rock-salt KCl (space group Fm-3m) was studied in revPBE, where its elastic constant C33 equals 26.7 GPa, its elastic constant C44 equals 6.6 GPa and its elastic constant C66 equals 6.6 GPa. As measured, KCl (Fm-3m) has a C44 of 6.29 GPa (rocksalt).